Simulation summary

crystal & space group & case & functional & remark & result \\
\hline
Zr4C3O & Cmmm, #65 & - & r²SCAN & - & lattice constant a 6.646 Å; b 9.345 Å; c 3.306 Å; volumetric mass density 6.744 g/cm³; nearest-neighbor distance averaged over all atoms 2.316 Å; mean nearest-neighbour (NN) distance of carbon for a coordination number of 6 2.327 Å \\
PdAu9Ag2 intermetallic & P4/mmm, #123 & zinc dopant on a gold site (site 3 of 4), 1 out of 36 & r²SCAN & - & ΔE_sub -0.30 eV \\
TaRh3 intermetallic & R-3m, #166 & (0001) surface plane, d_slab = 17.7 Å & HSE06 & - & calculated electronic band gap 0.00 eV \\
cobalt aluminum silicide Co2AlSi2 & P-3m1, #164 & - & SevenNet-l3i5 (machine-learned potential) & - & cell volume per atom 12.4 Å³ per atom \\
manganese gold nitride Mn2AuN & R-3m, #166 & (11-20) surface plane, d_slab = 8.6 Å & HSE06 & doubtful: it includes the strain energy of another functional's geometry & surface energy 1.09 J m⁻² \\
Pd12AuIn3 intermetallic & P4/mmm, #123 & lead dopant on an indium site (site 2 of 2), 1 out of 6 & LDA & doubtful: it includes the strain energy of another functional's geometry & ΔE_sub 0.76 eV \\
Ni3Fe intermetallic & P4/mmm, #123 & (110) surface plane, d_slab = 5.2 Å & HSE06 & - & net magnetization 1.46 μB per atom \\
strontium calcium yttrium selenide SrCa2YSe4 & P2/m, #10 & - & PBEsol & - & DOS within ~0.4 eV of EF 0.264 states/eV per atom \\